compound & space group & method & result \\
\hline
Li2HgI4 & I-42m, no. 121 & r²SCAN+rVV10 & energy above the hull (EAH) 9 meV atom⁻¹; E_coh per atom 2.31 eV/atom; D_calc 4.82 g/cm^3; SOC-corrected formation energy -0.904 eV/atom \\
LaYAgIn & F-43m & DFT (r2SCAN) & N(E_F) 0.77 per eV per atom \\